Calculated properties

Q: What does r²SCAN+rVV10 give for a surface Al atom (bonded to 9 Al, and to O and N of the adsorbate; 0.2 Å above the adsorbate-free surface's top heavy atom) beside intact adsorbed NO on bare Al(111) (coverage 0.91 per nm²) (remark: at best metastable, as a reacted form is lower)?
A: The shortest bond length Al-Al is 2.79 Å, the longest bond length Al-Al is 3.00 Å, the bond length Al-O (to the adsorbate) is 1.77 Å and the bond length Al-N (to the adsorbate) is 2.07 Å.